formula & functional & energy of formation relative to the atom in the silicon crystal [eV] & reaction energy of the hop [eV] \\
\hline
Si atom jump along Si(1+)–O–Si(3+) (across 29, θ(Si–O–Si) = 144°) in Si(110)/SiO2 interface model C at a strain of +3.2% & PET-MAD (a learned potential) & 2.24 & 0.858 \\